First-principles data

BaMgSi in P4/nmm, r2SCAN structure by PBEsol + Boltzmann transport with a constant relaxation time (remark: the same calculation in r2SCAN missed its lab check on Hall coefficients for a constant mean free path; the mean Hall coefficient's sign depends on the scattering that is assumed; so anisotropic that a polycrystal's value can lie far from the mean) -> ordinary low-field Hall coefficient RH for B ∥ a at 295 K (negative for electrons) -23.5 ×10⁻¹⁰ m³/C, ordinary weak-field Hall coefficient at 295 K with the field along the c axis (negative for electron-like carriers) 11.0 ×10⁻¹⁰ m³/C, ordinary ⟨RH⟩ (295 K, B → 0, orientation average) -12.0 ×10⁻¹⁰ m³/C
a single Pt adatom on Pt(100) by r²SCAN+rVV10 -> shortest distance to an Pt atom at the transition state of the lowest-barrier hop 2.45 angstrom, height h at the TS of the most favorable hop, above the top atom of the clean surface 1.87 angstrom, q_Bader at the saddle point of the easiest hop -0.06 e, magnitude of the adatom's Hirshfeld spin moment at the transition state of the lowest-barrier hop 0.00 μB
CCHCHCHC(a) → CCHCHCC(a) + H(a) on the Rh(211) facet by harmonic transition-state theory on RPBE//rev-vdW-DF2 -> log10 k_fwd (s⁻¹) at 200 °C 2.8, log10 k_fwd (s⁻¹) at 300 °C 4.7, log10 k_fwd (s⁻¹) at 400 °C 6.0, log10 of the reverse reaction rate per site in s⁻¹ at unit coverages and 300 °C 7.6
Al in Fm-3m, cleavage through a sheet of interstitial H in the (111) plane, 4.84 H per nm² or 1 per 3 primitive cells of the plane, neutral cell, cut between atomic planes 2.30 Å apart by r2SCAN meta-GGA (remark: not checked against measurements) -> relaxed work of separation W_sep (both surfaces combined) 1.429 J/m²
Co at the Σ11 (113)[1-10] STGB in fcc Ir, Ir-site substitution, solute areal density 8.16 nm⁻² by PBEsol + Landauer transport (remark: the same calculation in r2SCAN missed its lab check on pure metals' clean boundaries; what a magnetic solute adds depends strongly on the functional; may not be converged) -> impurity-induced excess boundary resistance (resistance × area) 0.127 fΩ m², areal resistance 0.406 fΩ m², R̄ 45.4 %, ballistic Landauer conductance per unit area 1.118 ×10¹⁵ S/m²
a single Mo adatom on Cu(100) with Zn in a quarter of its top layer by r²SCAN+rVV10 (remark: this method missed its lab check on metal adatoms; the added element's arrangement is assumed) -> adsorption energy referenced to the isolated gas-phase atom (negative if bound) -2.565 eV
gas-phase reaction GeBr4 + NH3 → GeBr3(NH2) + HBr by r²SCAN-D4//PBE0-D3(BJ) (remark: not checked against measurements) -> 298 K reaction enthalpy 49.9 kJ mol⁻¹
atomic F adsorbed on hydroxylated MgO(111), with 13.1 bridging OH per nm², coverage 1.09 per nm², reacted: on 3 Mg, HO came loose from the slab, and in the surface 3 Mg-O bonds opened by RPBE-D3//r²SCAN+rVV10 (remark: not checked against measurements; other products may be lower) -> energy of reactive adsorption from the gas phase, negative for exothermic adsorption -2.36 eV
gas-phase dissociative ionization e⁻ + Mo(CO)2(CNMe) → Mo(CO)2 + CNMe⁺ + 2 e⁻, CNMe: methyl isocyanide by r²SCAN-D4//ωB97X-D3(BJ) (remark: not checked against measurements; a ground state's spin is unsure) -> thermodynamic threshold (T = 0 K) 13.75 eV
one Ti atom on free-standing monolayer 1H-WSe2 with O in place of one Se of the upper face, where it lands from above, in a periodic sheet of 81 atoms by HSE06+rVV10 on r²SCAN+rVV10 geometries -> energy of the highest occupied state referenced to the atom-side vacuum level -4.32 eV, bottom empty electronic level, measured from the vacuum level on the side where the atom sits -3.43 eV
polar orthorhombic (Pca21) Hf0.5Zr0.5O2 with Ce on 3.12% of the cation sites, stress-free, one quasi-random Zr16Hf15CeO64 cell, lowest unconstrained path found for polarization reversal in 32 formula units by DFT (PBEsol) (remark: not checked against measurements; its saddle is one of uniform reversal) -> polarisation switching barrier 50.6 meV per formula unit
PF3(ads) on Si-terminated MoSi2(112), tetragonal phase by detailed balance with unit sticking on r²SCAN+rVV10//rev-vdW-DF2 (remark: the same calculation in rev-vdW-DF2 missed its lab check on binding energies) -> log10(k_des/s⁻¹) at 200 °C 11.4, log10(k_des/s⁻¹) at 300 °C 12.3, log10(k_des/s⁻¹) at 400 °C 12.9
gas-phase fragmentation of the rearranged NiHCl⁺ cation to NiCl⁺ and atomic hydrogen by ωB97M-V//ωB97X-D3(BJ) (remark: not checked against measurements) -> fragmentation energy at 0 K 3.42 eV
interstitial H in amorphous InGaZnO4 of low density (5.53 g/cm³), charge -1, with H bonded to Zn at 1.68 Å, Zn at 1.88 Å, Zn at 2.06 Å, and 2.52 Å from the nearest O by r2SCAN meta-GGA (remark: a learned potential made the glass; this method's wavenumbers just missed their lab check) -> highest harmonic wavenumber of H 1439 cm⁻¹, Bader net charge on hydrogen -0.48 e
2H-WS2 (P63/mmc) with As on 1.56% of the S sites (5.7×10²⁰ cm⁻³), bulk layered crystal, periodic array of neutral dopants, at the undoped r2SCAN+rVV10 lattice, no spin-orbit coupling by HSE06 on r²SCAN+rVV10 geometries (remark: not checked against measurements) -> EV − EF 0.364 eV, E_CBM − EF 1.841 eV
copper dialuminide in I4/mcm, Mg atom occupying an Al lattice site (MgAl) by r2SCAN meta-GGA -> partial charge on magnesium from Bader analysis 1.58 e, Mg site moment, m(Mg) 0.0 μB, V_rel 4.1 Å3, d_min(Mg-Cu) 2.63 angstrom, d_min(Mg-Al) 2.85 angstrom
Zr(NMe2)4 adsorbed on Ge(100)-(2×1), with one H on each dimer atom, molecularly adsorbed at 0.78 per nm² by ωB97M-V//r²SCAN+rVV10 (remark: not checked against measurements) -> ΔE_ads (negative means binding) -0.82 eV
Cr(CO)6 on the (101) face of low-cristobalite SiO2 bearing 4.9 single silanol groups per nm², molecularly adsorbed at 0.61 per nm² by rev-vdW-DF2//r²SCAN+rVV10 (remark: the same calculation in r2SCAN+rVV10 missed its lab check) -> ΔE_ads (negative means binding) -0.42 eV
gaseous RuCp(allyl)(CO), name: (allyl)(carbonyl)(cyclopentadienyl)ruthenium by ωB97M-V//ωB97X-D3(BJ) -> cation relaxation energy (E_relaxed − E_neutral geometry) -0.58 eV
transfer of one hydrogen atom from adsorbed Mo(NH2)(CO)4 to the Mo/N-terminated β-Mo2N(001) surface to leave adsorbed Mo(NH)(CO)4 by RPBE//rev-vdW-DF2 (remark: only an estimate, as no saddle converged) -> activation barrier relative to the adsorbed reactant 1.18 eV
gas-phase negative ion formation via e⁻ + CuCl(PH3) → Cu(PH3) + Cl⁻ by PBE0-D3(BJ)//ωB97X-D3(BJ) (remark: not checked against measurements) -> thermodynamic threshold (T = 0 K) 1.38 eV
Al1 Ir1 in Pm-3m, randomly located iridium vacancy defects (V_Ir), defect-to-lattice-site ratio 2.8:100, corresponding to 6% of the iridium positions by DFT (PBEsol) -> typical nearest-neighbor distance d(Ir–Ir) 2.96 angstrom, typical interatomic distance from iridium to the closest aluminum atom 2.57 angstrom, typical nearest-neighbor distance d(Al–Al) 2.96 angstrom
4H-silicon carbide, F-vacancy pair (FC–VSi), 4H polytype, charge -2, spin 1/2, on the hexagonal site of Si and the quasi-cubic site of C, about C1 symmetry, nucleus: C with 3 Si at 1.78 to 1.79 Å, 3.35 Å from the atom with the most spin by HSE06 hybrid DFT -> carbon-13 contact hyperfine coupling 20.5 MHz, dipolar part of the ¹³C hyperfine interaction, (A∥ − A_iso)/2 5.15 MHz, spin density integrated over the atom's Voronoi cell 0.054 electrons, integrated s spin density inside the atomic PAW sphere 0.004 electrons, p contribution to the site's PAW-sphere spin magnetisation 0.028 electrons
Cr + Xe system (two neutral atoms in free space), lowest electronic state found, classical scattering, repulsive part of the potential, vs. center-of-mass energy by scalar-relativistic ωB97M-V (remark: not checked against measurements) -> diffusion cross section at 100 eV 4.78 Å², diffusion cross section at 300 eV 2.91 Å², diffusion cross section at 1000 eV 1.51 Å², diffusion cross section at 3000 eV 0.783 Å²